DFT results

With DFT-PBEsol, we obtain for a (001) SrTiO3/SrZrO3 perovskite SL (alternating 1 and 3 cation planes, zero stress, space group Pc) (remark: not checked against measurements; its force constants are noisier than usual) a min. optical phonon freq. at Γ (80 atoms/cell, no NAC) of 52 cm^-1 and a frequency of the hardest optical Γ mode in the 80-atom cell with no LO-TO correction of 792 cm^-1.